First-principles data

DFT (PBEsol) run on tetragonal Ir4Sc2Mg2B in I4/mmm, #139 finished: electronic DOS in a window of about ±0.2 eV centered on the Fermi energy = 0.299 states/eV per atom, G_Hill = 55.25 GPa, Young's modulus E in the Hill approximation = 149.0 GPa, elastic stiffness constant C11 = 292.5 GPa, elastic stiffness constant C12 = 75.39 GPa, elastic stiffness constant C13 = 124.6 GPa
DFT (r2SCAN) run on tetragonal Al2FeMn in P4/mmm, #123, ε_biax = -1% in the (100) plane finished: electronic DOS in a window of about ±0.2 eV centered on the Fermi energy = 0.545 states/eV per atom, ⟨vF⟩ = 4.550 10⁵ m/s, DOS spin polarization near EF = -33.45 %, largest single-site spin moment (m_max) = 3.418 μ_B, energy difference ΔE with respect to the unstrained lattice = -11.18 meV/atom, half-trace of the in-plane stress tensor (compression negative) = 4.225 GPa
DFT (LDA) run on tetragonal InAuMg2 in P4/mmm, #123 finished: electronic DOS in a window of about ±0.2 eV centered on the Fermi energy = 0.317 states/eV per atom, ⟨vF⟩ = 12.09 10⁵ m/s
HISS run on orthorhombic Ir2MoTi3 in Cmmm, #65, ε_biax = -1% in the (001) plane finished: electronic DOS in a window of about ±0.2 eV centered on the Fermi energy = 0.130 states/eV per atom, energy difference ΔE with respect to the unstrained lattice = 5.310 meV/atom, half-trace of the in-plane stress tensor (compression negative) = -5.736 GPa
DFT (PBEsol) run on rhombohedral Ga2In2P3Sb in R3m, #160 finished: electronic DOS in a window of about ±0.2 eV centered on the Fermi energy = 0.031 states/eV per atom, G_Hill = 33.86 GPa, Young's modulus E in the Hill approximation = 86.53 GPa, elastic stiffness constant C11 = 114.0 GPa, elastic stiffness constant C12 = 43.45 GPa, elastic stiffness constant C13 = 35.08 GPa
hybrid DFT (HSE06) run on orthorhombic ScGe (scandium monogermanide) in Cmcm, #63, [001], [100] shear strain component = +3% finished: electronic DOS in a window of about ±0.2 eV centered on the Fermi energy = 0.389 states/eV per atom, ⟨vF⟩ = 5.853 10⁵ m/s, energy difference ΔE with respect to the unstrained lattice = 5.667 meV/atom, shear stress τ = 3.189 GPa
DFT (PBEsol) run on trigonal Ga3SbN3As in P3m1, #156 finished: electronic DOS in a window of about ±0.2 eV centered on the Fermi energy = 0.233 states/eV per atom, elastic stiffness constant C11 = 129.1 GPa, elastic stiffness constant C12 = 80.50 GPa, elastic stiffness constant C13 = 7.40 GPa, elastic stiffness constant C33 = 78.81 GPa, elastic stiffness constant C44 = -6.47 GPa
DFT (r2SCAN) run on WFeCoSi in F-43m, on the lattice of NbFeCoSi finished: electronic DOS in a window of about ±0.2 eV centered on the Fermi energy = 0.455 states/eV per atom, ⟨vF⟩ = 4.184 10⁵ m/s, DOS spin polarization near EF = 79.56 %, largest single-site spin moment (m_max) = 1.535 μ_B
r²SCAN+D4 run on tetragonal AuLaBaO4 in I4mm, #107 finished: electronic DOS in a window of about ±0.2 eV centered on the Fermi energy = 0.379 states/eV per atom
WC run on tetragonal Ni2RuW in I4/mmm, #139 finished: electronic DOS in a window of about ±0.2 eV centered on the Fermi energy = 1.104 states/eV per atom, ⟨vF⟩ = 2.441 10⁵ m/s
PBEsol+SOC run on orthorhombic ZnCoSc in Imma, #74 finished: electronic DOS in a window of about ±0.2 eV centered on the Fermi energy = 0.698 states/eV per atom
r²SCAN+SOC run on trigonal MoHfSi2C4 in P3m1, #156, ε_biax = +2% in the (0001) plane (remark: doubtful: the average over energy may be far from the value at the Fermi level itself, and can even change the other way) finished: electronic DOS in a window of about ±0.2 eV centered on the Fermi energy = 0.308 states/eV per atom
hybrid DFT (HSE06) run on trigonal SnWS2Se2 in P-3m1, #164 finished: electronic DOS in a window of about ±0.2 eV centered on the Fermi energy = 0.170 states/eV per atom
rVV10 run on tetragonal Zn4YMg2 in I4/mmm, #139 finished: electronic DOS in a window of about ±0.2 eV centered on the Fermi energy = 0.390 states/eV per atom
rMS-RPBEl run on tetragonal Al2ZnW in I-4m2, #119, pressurized to 5 GPa finished: electronic DOS in a window of about ±0.2 eV centered on the Fermi energy = 0.131 states/eV per atom
DFT (r2SCAN) run on rhombohedral CdMnSe2 in R-3m, #166, keeping the MnHgSe2 lattice finished: electronic DOS in a window of about ±0.2 eV centered on the Fermi energy = 0.303 states/eV per atom, ⟨vF⟩ = 4.336 10⁵ m/s, DOS spin polarization near EF = 47.73 %, largest single-site spin moment (m_max) = 3.507 μ_B
OFR2 run on cubic Ni2Ti in Fd-3m, #227 finished: electronic DOS in a window of about ±0.2 eV centered on the Fermi energy = 1.259 states/eV per atom
DFT (LDA) run on orthorhombic WP2 (tungsten diphosphide) in Cmc21, #36, ε_biax = +2% in the (100) plane finished: electronic DOS in a window of about ±0.2 eV centered on the Fermi energy = 0.179 states/eV per atom
AM05 run on tetragonal AgNiLa2 in P4/mmm, #123 finished: electronic DOS in a window of about ±0.2 eV centered on the Fermi energy = 1.118 states/eV per atom, ⟨vF⟩ = 3.592 10⁵ m/s
AM05 run on BaCo2C2 in I4/mmm finished: electronic DOS in a window of about ±0.2 eV centered on the Fermi energy = 0.315 states/eV per atom
MS0 run on L12 Rh3Nb, ε_biax = -2% in the (111) plane finished: electronic DOS in a window of about ±0.2 eV centered on the Fermi energy = 0.413 states/eV per atom, ⟨vF⟩ = 6.105 10⁵ m/s, energy difference ΔE with respect to the unstrained lattice = 25.32 meV/atom, half-trace of the in-plane stress tensor (compression negative) = -14.42 GPa
DFT (r2SCAN) run on cubic GaAuYHg in F-43m, #216 finished: electronic DOS in a window of about ±0.2 eV centered on the Fermi energy = 0.364 states/eV per atom
HISS run on W2TiSiC4 in P3m1 finished: electronic DOS in a window of about ±0.2 eV centered on the Fermi energy = 0.341 states/eV per atom, G_Hill = 71.99 GPa, Young's modulus E in the Hill approximation = 196.2 GPa, elastic stiffness constant C11 = 352.2 GPa, elastic stiffness constant C12 = 188.3 GPa, elastic stiffness constant C13 = 170.5 GPa
TM run on L21 GaRu2V finished: electronic DOS in a window of about ±0.2 eV centered on the Fermi energy = 0.163 states/eV per atom, ⟨vF⟩ = 4.016 10⁵ m/s
MVS run on orthorhombic GaNi2Y2 in Immm, #71 finished: electronic DOS in a window of about ±0.2 eV centered on the Fermi energy = 0.586 states/eV per atom
hybrid DFT (HSE06) run on orthorhombic Zr2Hf2CN3 in Pmmm, #47 finished: electronic DOS in a window of about ±0.2 eV centered on the Fermi energy = 0.256 states/eV per atom
DFT (PBEsol) run on tetragonal PdTaTi2 in P4/mmm, #123 finished: electronic DOS in a window of about ±0.2 eV centered on the Fermi energy = 0.824 states/eV per atom, ⟨vF⟩ = 3.956 10⁵ m/s, G_Hill = 54.93 GPa, Young's modulus E in the Hill approximation = 148.5 GPa, elastic stiffness constant C11 = 211.0 GPa, elastic stiffness constant C12 = 167.7 GPa
DFT (LDA) run on TiCoAl in I4mm finished: electronic DOS in a window of about ±0.2 eV centered on the Fermi energy = 0.885 states/eV per atom, ⟨vF⟩ = 2.391 10⁵ m/s, G_Hill = 77.87 GPa, Young's modulus E in the Hill approximation = 201.9 GPa, elastic stiffness constant C11 = 273.0 GPa, elastic stiffness constant C12 = 98.07 GPa
LDA (VWN) run on rhombohedral In3Te4 in R-3m, #166 finished: electronic DOS in a window of about ±0.2 eV centered on the Fermi energy = 0.280 states/eV per atom
DFT (PBEsol) run on rhombohedral Sn2Si3C4Ge in R3m, #160, pressurized to 4.5 GPa finished: electronic DOS in a window of about ±0.2 eV centered on the Fermi energy = 0.129 states/eV per atom
DFT (LDA) run on ZrGaAl in Pmma finished: electronic DOS in a window of about ±0.2 eV centered on the Fermi energy = 0.343 states/eV per atom
DFT (LDA) run on InGaBi2 in P-4m2 finished: electronic DOS in a window of about ±0.2 eV centered on the Fermi energy = 0.101 states/eV per atom